{"formula": "tetragonal ordered HfSi0.5Ge0.5", "sg": "P4/mmm, #123", "xc": "r2SCAN", "density of states N(E) averaged over approximately EF ± 0.4 eV [states/eV per atom]": 0.235, "modulus of rigidity (Hill average) [GPa]": 51.84, "VRH-averaged elastic modulus E [GPa]": 136.6, "ΔH_mix relative to HfSi (Fm-3m) and HfGe (Fm-3m) [meV/atom]": 1.662, "Poisson's ratio (Hill)": 0.317, "vL (polycrystal) [km/s]": 4.446}
{"formula": "tetragonal WAgCu intermetallic", "sg": "I4mm, #107", "case": "(100) surface plane, 10.9-Å-thick slab", "xc": "HSE06", "density of states N(E) averaged over approximately EF ± 0.2 eV [states/eV per atom]": 0.448}
{"formula": "tetragonal iron cobalt nitride (Fe6Co2N)", "sg": "I4/mmm, #139", "xc": "PBEsol", "total magnetic moment per atom [Bohr magnetons per atom]": 1.8}
{"formula": "orthorhombic rubidium sodium hydride (RbNa2H3)", "sg": "Immm, #71", "xc": "PBEsol", "mean atomic volume [Å3/atom]": 18}